NdMg5Ni in #63, H_i by r²SCAN (remark: 4f moments left out) -> E_b of one added H atom 0.45 eV, change in cell volume induced by one extra hydrogen atom 2.1 Å^3, difference in total cell magnetic moment (with minus without one interstitial H atom) 0.00 Bohr magnetons
W7Mn5Zn2Si22 in #123, H_i by r²SCAN -> E_b of one added H atom -0.74 eV, change in cell volume induced by one extra hydrogen atom 3.4 Å^3, difference in total cell magnetic moment (with minus without one interstitial H atom) 2.01 Bohr magnetons